First-principles data

PBE0-D3(BJ)/SMD//B3LYP-D4 gives the aqueous scission of the niobium–oxygen bond in NbO(OH)2-ONbO(OH)2 (a molecular model for Nb2O5) by HF in the presence of H3O⁺ (3 extra explicit H2O, [preassociated etchant] = 1 M, via initial coordination of the entering group to the metal) (remark: this method missed its lab check; the metal has fewer neighbors than in many solids, so may react far more easily than its film; the metal may hold too few waters; ωB97M-V's barriers on metals are below measured ones; forms with a further bridge, which can be much lower, were left out) a Gibbs energy barrier at 25 °C (largest rise from the reactants or any minimum reached first) of 33.8 kJ/mol and a log10 of the Eyring rate per bond in s⁻¹ (25 °C, 1 mol/L of preassociated etchant) of 6.9.
PBEsol ΔSCF on HSE06 geometries gives a Ge atom (bonded to 2 O at 1.77 to 1.78 Å and 2 Ge at 2.44 to 2.46 Å; 0.6 Å into the amorphous GeO2 from the interface) in a stack of GeO2-on-germanium system with (001) substrate orientation (remark: atoms' shifts narrowly missed their lab check; one small model of the interface; includes this model's interface dipole) a core-level Ge 2p binding-energy shift (relative to the mean line inside the Ge) of 0.82 eV, an initial-state part of the Ge 2p shift (relative to the mean line inside the Ge) of 0.13 eV and a final-state (screening) part of the Ge 2p shift (relative to the mean line inside the Ge) of 0.69 eV.
DFT (r2SCAN) gives Bi at the Σ5 (210)[001] symmetric tilt grain boundary in bcc Mo (substituting for Mo on the boundary plane, one solute atom per 0.89 nm²) (remark: this method missed its lab check) a segregation energy from a substitutional site in bulk Mo (negative if bound) of -0.89 eV.
r2SCAN with semicore states gives a Ga atom (bonded to 5 O at 1.82 to 2.16 Å) in amorphous indium gallium zinc oxide with an atomic ratio of In:Ga:Zn = 5:1:6 (defect-free quenched configuration #6) (remark: such values missed their lab check; a learned potential made the glass) a quadrupole coupling C_Q of ⁷¹Ga of 17.6 MHz.